Simulation summary

According to r²SCAN+U, MnBiLi3O6 (space group C2, No. 5) has a mean Bader charge (Li) of 0.91 e, a mean Bader charge (Bi) of 2.56 e, a mean Bader charge (Mn) of 1.99 e and a mean Bader charge (O) of -1.21 e.

According to r²SCAN shifted to the HSE06 gap, BaPoB2O6 (space group R-3, No. 148) has an onset of direct absorption at 1 per μm of 4.72 eV, a theoretical onset above band gap of 0.00 eV, an onset of direct absorption at 10 per μm of 4.93 eV, a direct absorption at 589 nm of 0.00 per μm and an efficiency of an ideal solar cell 0.5 μm thick by direct absorption of 0.0 %.

According to r²SCAN, RuBi2CaO6 (space group C2, No. 5) has a bulk modulus of 59 GPa.

At the r²SCAN+rVV10 level, CsSe2 (space group C2/c, No. 15) shows a nearest neighbours (Se–Se) of 2.40 Å and a nearest neighbours (Cs–Se) of 3.71 Å.

According to r²SCAN, NbCoGa (space group R3m) has an energy of formation of -0.26 eV per atom.

At the r²SCAN level, Bi2MnZr4 (space group I4/mcm, No. 140) shows a net moment of 0.00 μB per atom.

At the r²SCAN level, AlIn4La5 (space group P4/mmm, No. 123) shows a colour CIELAB (L*) of 82, a colour CIELAB (a*) of -4, a colour CIELAB (b*) of -1 and a colour CIELAB (C*) of 5.

At the r²SCAN+rVV10 level, C10H21ClN2O (space group P21, No. 4) shows an energy of formation of -0.25 eV per atom.

According to r²SCAN, Sm3Co4Sn13 (space group Pm-3n) (remark: 4f levels left out) has a theoretical band gap of 0.00 eV.

According to r²SCAN, SnNb4SiC2 (space group P-6m2, No. 187) has an interband ε2 (0.5 eV) of 38, an interband ε2 (0.75 eV) of 52, an interband ε2 (1 eV) of 51, an interband ε2 (1.25 eV) of 26, an interband ε2 (1.5 eV) of 23 and an interband ε2 (2 eV) of 23.

According to r²SCAN, In6IrGe2 (space group P-62m, No. 189) has a resistivity times mean free path along worst axis of 22.7 ×10⁻¹⁶ Ω m².

At the r²SCAN level, Hf4C2SbS (space group P-6m2) shows a field gradient Vzz (S) of 2.73 ×10²¹ V/m², a field gradient's asymmetry (S) of 0.00, a quadrupole coupling size (S) of 4.58 MHz and a highest NQR line (S) of 2.29 MHz.

According to r²SCAN, Zn2Au2Ba (space group P4/nmm, No. 129) has an energy of formation of -0.54 eV per atom.

According to r²SCAN+rVV10, In2TbNaCl6 (space group P21/c, No. 14) has a nearest neighbours (Tb–Cl) of 2.64 Å, a nearest neighbours (Na–Cl) of 2.73 Å and a nearest neighbours (In–Cl) of 3.10 Å.

According to HSE, double perovskite ScLiK2F6 has a theoretical band gap of 9.48 eV.

According to r²SCAN, Sc3Cu4Zn2 (space group C2/m) has a nearest neighbours (Cu–Zn) of 2.45 Å and a nearest neighbours (Sc–Cu) of 2.72 Å.

At the HSE level, K3NbO3S (space group P21/m) shows a theoretical band gap of 4.62 eV.

At the r²SCAN level, Ti4MoRh3 (space group I4/mmm) shows a mean Bader basin volume (Ti) of 9.6 Å³, a mean Bader basin volume (Mo) of 19.3 Å³ and a mean Bader basin volume (Rh) of 20.3 Å³.

At the r²SCAN+rVV10 level, PuCl4 (space group P2/c) shows a mean electron mass of 19.00 electron masses.

According to r²SCAN, Sc3Rh2Si2 (space group Pbcm) has a net moment of 0.05 μB per atom.

According to r²SCAN, Sc5CBi2Sb (space group P4/mmm) has an interband ε2 (0.5 eV) of 32, an interband ε2 (0.75 eV) of 22, an interband ε2 (1 eV) of 18, an interband ε2 (1.25 eV) of 13, an interband ε2 (1.5 eV) of 12 and an interband ε2 (2 eV) of 12.

According to r²SCAN+rVV10, C16H15FN2O4 (space group P-1) has a mean electron mass of 34.00 electron masses.

At the r²SCAN level, CsCl-type IrGa (space group Pm-3m) shows a permittivity at 633 nm (ε1) of 2.7 and a permittivity at 633 nm (ε2) of 17.

At the r²SCAN level, Ba3Br2F4 (space group I4/mmm, No. 139) shows a field gradient Vzz (Br) of -1.99 ×10²¹ V/m², a field gradient's asymmetry (Br) of 0.00, a quadrupole coupling size (Br) of 14.9 MHz, a highest NQR line (Br) of 7.44 MHz, a field gradient Vzz (F) of 1.02 ×10²¹ V/m² and a field gradient's asymmetry (F) of 0.55.

According to r²SCAN shifted to the HSE06 gap, PbTiB2O6 (space group R-3, No. 148) has a refractive index at long wavelengths of 2.07, an electronic permittivity of 4.30, a refractive index at 589 nm of 2.14, a birefringence at long wavelengths of 0.082, a birefringence at 589 nm of 0.084 and a Abbe number of 21.

According to r²SCAN, GaNb4C3 (space group P63/mmc, No. 194) has a resistivity times mean free path along worst axis of 27.5 ×10⁻¹⁶ Ω m².

At the HSE level, RbErO2 (space group R-3m) (remark: 4f levels left out) shows a theoretical band gap of 5.13 eV.

According to r²SCAN, Al8Rh2Ge (space group C2/m, No. 12) has a bulk modulus of 122 GPa.

According to r²SCAN, ScCu3S3 (space group R-3, No. 148) has an energy above hull of 10 meV/atom, a cohesive energy of 4.45 eV/atom and a density of 4.85 g/cm³.

According to r²SCAN, Sn4InIr3Sr2 (space group P-4m2, No. 115) has a theoretical band gap of 0.00 eV.

At the r²SCAN level, K3(B12H12)Br (space group R-3m) shows an electron density of states mass of 0.44 m_e, an effective density of conduction states at 300 K of 7.4e+18 per cm³, a distance to the next conduction band of 0.71 eV, a hole mass of 3.2 m_e, a hole density of states mass of 7.5 m_e and an effective density of valence states at 300 K of 5.1e+20 per cm³.

At the r²SCAN level, Mn2Ca2O2SeS (space group Cm, No. 8) shows a mean electron mass of 0.88 electron masses.